First-principles data

Calculations on a two-dimensional crystal of TaPbSe<sub>2</sub>S<sub>2</sub> with PW91 (remark: doubtful) yield a work function of 5.45 eV.

With DFT (PBEsol), we obtain for a two-dimensional crystal of ZrSnSe<sub>4</sub> (+1% uniaxial strain in its plane, at right angles to a shortest lattice vector) a work function of 5.83 eV.

Calculations on a two-dimensional crystal of TiSTe (+1% biaxial strain in its plane) with DFT (PBEsol) (remark: doubtful) yield a work function of 5.09 eV.

With DFT (PBEsol), we obtain for a two-dimensional crystal of TiPO<sub>3</sub> a work function of 4.54 eV.

With vdW-DF, we obtain for a two-dimensional crystal of IrO<sub>2</sub> (iridium oxide) (+0.5% biaxial strain in its plane) a work function of 6.81 eV.

With DFT (PBE), we obtain for a two-dimensional crystal of VO<sub>2</sub> (vanadium dioxide) a work function of 7.61 eV.

With DFT (r2SCAN), we obtain for a two-dimensional crystal of HfSnZr<sub>2</sub>Te<sub>8</sub> a work function of 5.31 eV.

Calculations on a two-dimensional crystal of NiTe (nickel(II) telluride) (+3.6% biaxial strain in its plane) with RPBE yield a work function of 4.33 eV.

Calculations on a two-dimensional crystal of HfTaTe<sub>4</sub> (+3% biaxial strain in its plane) with DFT (PBE) yield a work function of 4.54 eV.

Calculations on a two-dimensional crystal of TiMoTe<sub>4</sub> (-2% uniaxial strain along a shortest lattice vector) with DFT (PBEsol) (remark: doubtful) yield a work function of 4.98 eV.

With DFT (PBE), we obtain for a two-dimensional crystal of TaMoSe<sub>4</sub> (+1.2% biaxial strain in its plane) a work function of 5.58 eV.

With DFT (r2SCAN), we obtain for a sheet of NbSSe (+3% biaxial strain in its plane) (remark: doubtful) a work function of 6.03 eV.

Calculations on a two-dimensional crystal of Re<sub>2</sub>Se<sub>2</sub>STe with PW91 (remark: doubtful) yield a work function of 3.93 eV.

Calculations on a two-dimensional crystal of NbS<sub>2</sub> (niobium disulfide) (-1.5% biaxial strain in its plane) with DFT (PBEsol) yield a work function of 5.32 eV.

Calculations on a two-dimensional crystal of Zr<sub>2</sub>S<sub>2</sub>SeTe (on the lattice of Mo2S2SeTe) with DFT (r2SCAN) (remark: doubtful) yield a work function of 4.80 eV.

With DFT (r2SCAN), we obtain for a two-dimensional crystal of NbSe<sub>2</sub> (niobium diselenide) (+0.75% biaxial strain in its plane) a work function of 5.73 eV.

With DFT (PBE), we obtain for a two-dimensional crystal of NbSeTe (-2% biaxial strain in its plane) a work function of 4.75 eV.

With DFT (r2SCAN), we obtain for a two-dimensional crystal of HfTaSe<sub>2</sub>Te<sub>2</sub> (remark: doubtful) a work function of 4.44 eV.

Calculations on a two-dimensional crystal of CuGaTe<sub>2</sub> (copper gallium telluride) with hybrid DFT (HSE06) (remark: doubtful: this k-mesh is coarse for a metal) yield a work function of 5.37 eV.

Calculations on a sheet of MoZrS4 (on the lattice of MoReS4) with DFT (PBEsol) yield a work function of 5.93 eV.

With DFT (PBEsol), we obtain for a two-dimensional crystal of VOCl (vanadium(III) oxychloride) (-2.4% biaxial strain in its plane) a work function of 5.04 eV.

Calculations on a sheet of TiSnSe4 with DFT-LDA yield a work function of 5.93 eV.

Calculations on a two-dimensional crystal of VSe<sub>2</sub> (vanadium diselenide) with DFT (PBEsol) yield a work function of 5.01 eV.

Calculations on a sheet of WZrS4 (+1% uniaxial strain in its plane, at right angles to a shortest lattice vector, other dimensions held) with DFT (PBE) yield a work function of 6.06 eV.